Crystal, Space group, System, Theory, Remark, Result
SiFI adsorbed on Si-terminated Mo3Si(110), -, -, rev-vdW-DF2, -, net QTAIM charge on the adsorbate -0.19 e; Δφ on adsorption at 1.35 nm² per adsorbate 0.16 eV; maximum harmonic vibrational wavenumber of the adsorbate 822 cm⁻¹
m-ZrO2 (P21/c), -, stress-free, GGA-PBEsol, -, shortest pseudocubic lattice parameter 5.128 Å; intermediate pseudo-cubic cell parameter 5.210 Å; longest pseudocubic lattice constant 5.296 Å
bixbyite In2O3, Ia-3, "Cu on In's site, in its lowest form at each charge", HSEsol, the spin is unsure; not checked against measurements, "donor level (+/0) above Ev 0.22 eV; pressure coefficient of ε(+1/0) − EV -11 meV/GPa; pressure dependence of the (+1/0) level depth below EC, d(EC − ET)/dP 46 meV/GPa"
H2O adsorbate on the Al/Ir-terminated IrAl(110) facet, -, -, RPBE//rev-vdW-DF2, the same calculation in rev-vdW-DF2 missed its lab check, adsorption energy ΔE_ads (exothermic negative) -0.24 eV